Q: What does r2SCAN+rVV10 give for the etch step (*Si)SiF3 + HF(g) + H2O(g) → *SiH + H2O(g) + SiF4(g) (HF breaking the last Si-Si back bond, with H2O as the proton's relay; once the site has reacted with 2 HF) on hydrogen-terminated silicon (110) with one Si-H bond per top-layer atom (supercell cross-section 1.25 nm²) (remark: may include the relief of strain in an etched pit)?
A: The r(Si–H) (newly formed bond, product) is 1.49 Å.

Task: estimate the r2SCAN+rVV10 result for the etch step (*NH)2(*O)SiF + H(g) → (*NH)(*O)SiHF + *NH• (H• breaking the Si-N back bond, from the Si side; NH in place of two of the site's O neighbours) on hydroxylated α-cristobalite SiO₂(101) with 4.9 single silanols per nm² (1.63 nm^2 surface supercell) (remark: the product is barely a minimum).
Answer: length of the Si–H bond formed in the reaction, in the product geometry 1.47 Å